Simulation summary

Q: What does r2SCAN give for monoclinic Hg<sub>6</sub>SeTe<sub>5</sub> in Cm, monoclinic (remark: doubtful: it includes the strain energy of another functional's geometry)?
A: The formation energy is -0.23 eV/atom.

Task: estimate the PBEsol result for tetragonal Au-Ga-Sn compound AuGaSn in I4mm, tetragonal.
Answer: formation energy -0.06 eV/atom

Task: estimate the PBEsol result for rhombohedral PbB<sub>2</sub>SnO<sub>6</sub> in R-3, rhombohedral.
Answer: formation energy -2.02 eV/atom

Q: What does r2SCAN give for NiCuZn2 in Pmmm?
A: The formation energy is -0.17 eV/atom.

Q: What does PBEsol give for trigonal hafnium tantalum aluminum carbide (HfTa<sub>3</sub>Al<sub>2</sub>C<sub>2</sub>) in P3m1, trigonal (remark: doubtful: it includes the strain energy of another functional's geometry)?
A: The formation energy is -0.62 eV/atom.

Q: What does PBEsol give for orthorhombic Pt-Au-Sn compound PtAuSn<sub>8</sub> in C222, orthorhombic (remark: doubtful: it includes the strain energy of another functional's geometry)?
A: The formation energy is -0.23 eV/atom.

Q: What does PET-OMat-S (machine-learned potential) give for Ag5NiSn2 in Pm?
A: The formation energy is 0.02 eV/atom.

Task: estimate the PBE result for rhombohedral Cs<sub>3</sub>RbClI<sub>3</sub> in R-3m, rhombohedral (remark: doubtful: it includes the strain energy of another functional's geometry).
Answer: formation energy -1.65 eV/atom

Q: What does r2SCAN give for monoclinic cobalt nickel silicide (Co<sub>3</sub>Ni<sub>2</sub>Si<sub>10</sub>) in C2/m, monoclinic?
A: The formation energy is -0.43 eV/atom.

Task: estimate the PBE+U result for cubic calcium nickel molybdenum oxide (Ca<sub>2</sub>NiMoO<sub>6</sub>) in Fm-3m, cubic.
Answer: formation energy -2.44 eV/atom

Q: What does PBE give for hexagonal potassium magnesium telluride (K<sub>6</sub>MgTe<sub>4</sub>) in P6<sub>3</sub>mc, hexagonal?
A: The formation energy is -1.05 eV/atom.

Q: What does r2SCAN give for tetragonal yttrium bismuth oxide (YBiO<sub>4</sub>) in I4<sub>1</sub>/amd, tetragonal (remark: doubtful: it includes the strain energy of another functional's geometry)?
A: The formation energy is -2.05 eV/atom.

Task: estimate the WC result for orthorhombic manganese cobalt boride (MnCoB<sub>2</sub>) in Pmn2<sub>1</sub>, orthorhombic (remark: doubtful: it includes the strain energy of another functional's geometry).
Answer: formation energy -0.44 eV/atom

Task: estimate the LDA result for tetragonal potassium tantalum niobium oxide (K<sub>2</sub>TaNbO<sub>6</sub>) in P4/mmm, tetragonal.
Answer: formation energy -2.95 eV/atom

Q: What does PBE give for Gd3AlB in Pm-3m?
A: The formation energy is -0.12 eV/atom.

Q: What does PBEsol give for Ta3Mn3Al2 in R3m (remark: doubtful: it includes the strain energy of another functional's geometry)?
A: The formation energy is -0.11 eV/atom.

Q: What does MACE-MPA-0 (machine-learned potential) give for trigonal Au-Ag-Pd-In compound Au<sub>9</sub>Ag<sub>2</sub>PdIn<sub>3</sub> in P3m1, trigonal?
A: The formation energy is -0.04 eV/atom.

Q: What does PBE give for hexagonal tantalum niobium nitride (Ta<sub>2</sub>NbN<sub>3</sub>) in P-6m2, hexagonal?
A: The formation energy is -1.16 eV/atom.

Q: What does r2SCAN give for hexagonal scandium copper silicide (ScCuSi) in P-62m, hexagonal (remark: doubtful: it includes the strain energy of another functional's geometry)?
A: The formation energy is -0.71 eV/atom.

Task: estimate the LAK result for Hf2MoCN2 in P3m1 (remark: doubtful: it includes the strain energy of another functional's geometry).
Answer: formation energy -1.15 eV/atom

Task: estimate the PBEsol result for tetragonal strontium manganese oxide (Sr<sub>2</sub>Mn<sub>2</sub>O<sub>5</sub>) in P4/mmm, tetragonal (P4/mmm starting geometry) (remark: not the ground state).
Answer: formation energy -2.33 eV/atom

Q: What does PBEsol give for monoclinic Pb<sub>4</sub>SSe<sub>2</sub>Te in Cm, monoclinic?
A: The formation energy is -0.49 eV/atom.

Task: estimate the PBE+D3(BJ) result for a freestanding sheet of gallium selenide (GaSe).
Answer: formation energy -0.52 eV/atom

Task: estimate the MACE-MPA-0 (machine-learned potential) result for cubic lanthanum manganese titanium sulfide (La<sub>2</sub>MnTiS<sub>6</sub>) in Fm-3m, cubic.
Answer: formation energy -1.38 eV/atom